DFT results

When the strontium titanium ruthenium oxide Sr2TiRuO6 (space group No. 127) is calculated with r2SCAN meta-GGA (remark: the magnetic order is undecided), the magnetic moment is 0.20 μB per atom.

We ran r2SCAN meta-GGA on fcc MoH and found that its bulk modulus is 268 GPa.

When the nickel manganese oxide NiMnO2 (space group No. 166) is calculated with r2SCAN meta-GGA, the largest local moment is 4.09 Bohr magnetons, the net magnetization is 0.00 T and the E(lowest non-FM order) − E(FM) is -153 meV per magnetic atom.

We ran r2SCAN+rVV10 on TlCuMn2Te4 (space group Imm2) and found that its largest local moment is 4.22 Bohr magnetons, its net magnetization is 0.46 T, its magnitude of the spin polarisation of the Fermi-level density of states is 72 % and its E(lowest non-FM order) − E(FM) is 14 meV per magnetic atom.